Calculated properties

## 4H-carborundum in No. 186, ruthenium at the silicon position (RuSi), 4H phase, 1×10²⁰ cm⁻³ neutral defects on Si h sites
r2SCAN + T-matrix and Boltzmann transport results
remark: this method missed its lab check
lattice thermal conductivity perpendicular to the c axis at room temperature: 182 W m⁻¹ K⁻¹
lattice contribution to the thermal conductivity in the c direction at room temperature: 159 W m⁻¹ K⁻¹